Simulation summary

Compound & System & Functional & d(Ge–N) at the TS (bond formed) [Å] & d(H–Ga) at the TS (bond formed) [Å] & TS bond length of the Ge–H bond that is cleaved [Å] & Lower bound on the imaginary frequency of the transition state [cm⁻¹] \\
\hline
bare GaN(10-10) surface & reaction GeH4(g) → GeH3* + H* (dissociative adsorption; GeH3 goes to the N atom and H to the Ga atom) at two top atoms that face each other across a trough (bare Ga and bare N), cell cross-section 1.32 nm² parallel to the surface & r2SCAN+rVV10 & 2.25 & 1.72 & 1.75 & 188 \\